rigid-ion Morse (force field) gives TiGeO4 (No. 113) (biaxially strained by -2.25% in the (001) plane) a strain energy per atom of 15.71 meV/atom and a mean in-plane stress σ∥ (positive = tensile) of -11.66 GPa.